Simulation summary

At the r2SCAN level, neutral Rh_Hf in HfRhP (P31m) (27-atom cell) shows an average outward displacement of the defect's nearest neighbors of -0.025 Å and a largest displacement of a host atom of 0.129 Å.

At the r2SCAN level, neutral V_Hf in Ba₂SrHf₂O₇ (I4/mmm) (24-atom cell) shows an average outward displacement of the defect's nearest neighbors of 0.088 Å and a largest displacement of a host atom of 0.277 Å.